Calculated properties

| compound | symmetry | theory | result |
|---|---|---|---|
| ordered Rb0.5Na0.5TlCl2 | No. 10 | r²SCAN+rVV10 | formation energy -1.7 eV per atom |
| MnMgSc2C | No. 123 | DFT (r2SCAN) | Sc 3d partial density of states at the Fermi level per eV per Sc atom 0.87; Mn 3d partial density of states at the Fermi level per eV per Mn atom 0.54; C 2p partial density of states at the Fermi level per eV per C atom 0.082 |
| InCu2Ca8 | No. 12 | DFT (r2SCAN) | L* value 84; CIE a* -2; color parameter b* 5; chroma C* 6 |
| C22H18F4I2N2S2 | No. 2 | r²SCAN+rVV10 | C 2p electron count per atom (filled states) 2.7; band center ε_2p − E_VBM of occupied C states -5.08 eV; H 1s electron count per atom (filled states) 0.6; band center ε_1s − E_VBM of occupied H states -5.87 eV; N 2p electron count per atom (filled states) 3.9; band center ε_2p − E_VBM of occupied N states -6.53 eV |
| defect stannite zinc thiogallate | - | r²SCAN shifted to the HSE06 gap | photon energy at which the direct absorption coefficient reaches 1 μm⁻¹ 3.19 eV; calculated absorption onset relative to the band gap 0.07 eV; photon energy at which the direct absorption coefficient reaches 10 μm⁻¹ 4.20 eV; direct absorption coefficient at 589 nm 0.00 per μm; theoretical maximum power conversion efficiency of a 0.5 μm thick solar cell from direct absorption 2.7 % |
| ZrMnNaS3 | No. 63 | DFT (r2SCAN) | density of states at the Fermi level 0.24 per eV per atom |
| Na2SrOsO6 | P21/c | r²SCAN shifted to the HSE06 gap | refractive index n (λ → ∞) 2.38; optical permittivity ε_opt 5.67; RI at 589 nm 2.73; zero-frequency electronic birefringence Δn(0) 0.050; birefringence at 589 nm 0.101; photon energy at which the direct absorption coefficient reaches 1 μm⁻¹ 2.51 eV |
| AgPt2Y3 | No. 65 | DFT (r2SCAN) | ε2^inter(0.5 eV) 50; ε2^inter(0.75 eV) 28; ε2^inter(1 eV) 16; ε2^inter(1.25 eV) 12; ε2^inter(1.5 eV) 8.5; ε2^inter(2 eV) 8.5 |